First-principles data

crystal, space group, case, theory, remark, result
(111)-oriented polar orthorhombic Hf0.5Zr0.5O2 (space group Pca2_1) between short-circuited (0001)-oriented ruthenium electrodes, -, "6 cation planes thick, ordered alloy, hcp Ru strained to fit the film, abrupt single-domain model, polarization counted from cubic fluorite, polarized from bottom to top, with one O vacancy just above cation plane 5 from the bottom (by its place in the cubic fluorite), on a site that is threefold in the bulk, one per 45 Å², neutral cell", RPBE on r²SCAN+rVV10 geometries, not checked against measurements, "vacancy formation energy (relative to O2 at 0 K, uncorrected) 4.93 eV"
CH3Cl* → CH3* + Cl* step on the Si-terminated IrSi(011) slab (axes b < a < c), -, -, harmonic transition-state theory on optB88-vdW//rev-vdW-DF2, the same calculation in rev-vdW-DF2 missed its lab check on barriers, "log10 of the forward rate constant in s⁻¹ (200 °C) 5.8; log10 of the forward rate constant in s⁻¹ (300 °C) 6.9; log10 of the forward rate constant in s⁻¹ (400 °C) 7.7; log10 of the backward rate constant in s⁻¹ (300 °C, per site at unit coverages) -10.0; log10 of the reaction probability per collision from the gas (300 °C) -4.0"
vapor-phase oxidative addition (OA) step IrCl(CO)2 + H2 → IrH2Cl(CO)2, -, -, transition-state theory with Eckart tunneling on ωB97M-V//ωB97X-D3(BJ), "this method missed its lab check on rates; overstated, as the saddle lies below the reactants; may be far slower at low pressure", "log10 of the rate constant in cm³ molecule⁻¹ s⁻¹ (100 °C, high-pressure limit) -8.8; log10 of the rate constant in cm³ molecule⁻¹ s⁻¹ (200 °C, high-pressure limit) -9.0; log10 of the rate constant in cm³ molecule⁻¹ s⁻¹ (300 °C, high-pressure limit) -9.2; log10 of the rate constant in cm³ molecule⁻¹ s⁻¹ (400 °C, high-pressure limit) -9.5"
substitutional N on the O site in amorphous In-Ga-O (In:Ga = 1:1), -, at the oxygen site bound to gallium at 1.82 and 2.01 Å and to indium at 2.16 and 2.20 Å prior to defect formation, DFT-r2SCAN, "a learned potential made the glass; not checked against measurements, and a related check on crystals missed; the RPA puts such levels lower in energy; one site in one model; includes a lasting rearrangement of the glass", transition level below conduction band (+1/-1) 0.00 eV
clean (10-10)-oriented GaN with a lone indium atom in the closest of the like top-layer sites not bonded to the reaction site, -, "reaction NH3(g) → NH2* + H* (dissociative adsorption; NH2 goes to the Ga atom and H to the N atom) at two bonded surface atoms (bare Ga and bare N), 1.32 nm² supercell", HSE06-D3(BJ)//r²SCAN+rVV10, r2SCAN+rVV10 missed its lab check on barriers, transition-state energy (relative to the separated reactants) -0.75 eV; reverse barrier 1.84 eV
reaction of adsorbed Al(N(CH3)2)2 with adsorbed RhCl3 to give adsorbed Al(N(CH3)2)2Cl and RhCl2 on the Al/Rh-terminated (110) surface of RhAl, -, -, optB88-vdW//rev-vdW-DF2, this method puts whole depositions too far uphill, reaction energy (each species adsorbed separately) -1.23 eV
the gas-phase abstraction NiCl2 + CH3 → NiCl + CH3Cl, -, -, ωB97X-D3(BJ), -, Hirshfeld charge on the Ni in the first product 0.33 e; C-Cl distance (new bond in the second product) 1.77 Å; C-Cl Mayer bond order (new bond in the second product) 0.97; Hirshfeld charge on the C in the second product -0.08 e
reaction MoCp2* → Mo(cyclo[CCHCHCHCH])(Cp)* + H* on Mo/N-terminated β-Mo2N(001), -, -, harmonic transition-state theory on rev-vdW-DF2, this method missed its lab check on barriers, "log10 of the forward rate constant in s⁻¹ (200 °C) 11.8; log10 of the forward rate constant in s⁻¹ (300 °C) 11.9; log10 of the forward rate constant in s⁻¹ (400 °C) 12.0; log10 of the backward rate constant in s⁻¹ (300 °C, per site at unit coverages) 5.9"
Ir, #225, Pd_Ir at the (111) CTB, DFT-r2SCAN, not checked against measurements, "segregation energy (on the site nearest the fault plane, negative if bound) -0.102 eV"
hydroxyl-covered wurtzite-type ZnO(0001) bearing 5.6 bridge-bonded OH groups per square nanometer, -, "surface Zn atom (bonded to 3 O, and to S of the adsorbate; 1.3 Å below the adsorbate-free surface's top heavy atom; one of 2 alike) beside the adsorbed product of the step OH* + EtSH → SEt* + H2O, adsorption density 0.92 nm⁻²", PBEsol ΔSCF on r²SCAN+rVV10 geometries, "its lab check passed, but had no case like this; the slab has an unscreened polarization field; the slab's own field lowers the top's lines by roughly 0.2 eV against the substrate's; the product may have lower forms", core-level Zn 2p3/2 binding-energy shift (relative to the substrate's own line) 0.31 eV
ordered Hf0.5Zr0.5O2, #7, "point defect Cu_Hf, polar orthorhombic phase, Hf and Zr in alternate (001) planes, charge +1, spin 2, about C1 symmetry", DD-PBE0 on HSE06 geometries, "this charge is never the stable one; a lower, rearranged state exists", net spin on all the Cu atoms 0.99 electrons; net spin on all the Hf atoms -0.02 electrons; net spin on all the O atoms 3.06 electrons; net spin on all the Zr atoms -0.03 electrons
"Si0.5Ge0.5(100)-(2×1), with one Cl on each dimer atom", -, "etch step (*Si)2GeCl2 → the surface without it + GeCl2(g) (GeCl2 leaving; once the site has reacted with 1 Cl2), at a site where one Ge atom starts bonded to Cl at 2.14, Cl at 2.24, Si at 2.37, Si at 2.46 Å, 1.22 nm² cell", HSE06-D3(BJ)//r²SCAN+rVV10, r2SCAN+rVV10 missed its lab check on desorption; includes the strain of a crowded layer; one random arrangement of the alloy, reaction energy (to the separated products) 1.31 eV; desorption energy of the gaseous product 0.45 eV
amorphous form of InGaZnO4, -, "Zn atom (neighbours O at 1.89, 1.94 and 2.08 Å; H at 1.66 Å; nearest metal Zn at 2.98 Å; 1.66 Å from the defect) at an O vacancy holding one H (charge -1; as H on metal; the missing O was bonded to 1 In and 3 Zn; nearest metals Zn at 1.7 Å, Zn at 1.9 Å, Zn at 2.6 Å, In at 3.1 Å and Ga at 3.3 Å)", DFT-r2SCAN, "not checked against measurements; a learned potential made the glass; metals trap two of the electrons, and in HSE06 such forms are almost never as stable as charge +1; without the cell's charged background, about 0.2 eV higher per unit of positive charge; with the core hole its sign may differ", initial-state Zn 1s binding-energy shift (relative to its element's mean in the defect-free film) 0.30 eV; initial-state Zn 1s binding-energy shift (relative to the same atom without the defect) 0.73 eV
HfO2 in the tetragonal P42/nmc phase with 18.8% silicon substitution on the cation sublattice, -, "σ = 0, single SQS configuration, Hf26Si6O64", r²SCAN+rVV10, "the tetragonal cell is distorted, and is tetragonal only on average", density 9.358 g/cm³; effective polar phonon frequency 289 cm-1
R3m-phase InGaZnO4 doped on the Ga site at Ti/(Ti + Ga) = 25 at.% (3.1×10²¹ Ti atoms/cm³), -, "crystal with separate Ga and Zn layers, neutral dopants in a periodic supercell, undoped r2SCAN lattice parameters, without SOC", LAK on r²SCAN geometries, "not checked against measurements; dopant states pin the Fermi level, so the carrier count is an estimate", mean energy of the lowest majority-spin Ti d level in the conduction band (above the valence band edge) 3.66 eV; bottom of the lowest majority-spin Ti d level in the conduction band (above the valence band edge) 3.53 eV; top of the lowest majority-spin Ti d level in the conduction band (above the valence band edge) 3.68 eV; filling of the lowest majority-spin Ti d level in the conduction band 47 %; share on Ti of the lowest majority-spin Ti d level in the conduction band 79 %
H interstitial in amorphous In-Ga-Sn-O (In:Ga:Sn = 4:1:1), -, "H sitting 1.81 Å from the Sn it is bonded to, first O neighbour of H at 2.49 Å, defect in the -1 charge state", DFT-r2SCAN, a learned potential made the glass; this method's wavenumbers just missed their lab check, highest harmonic wavenumber of H 1508 cm-1; Bader charge of H -0.44 e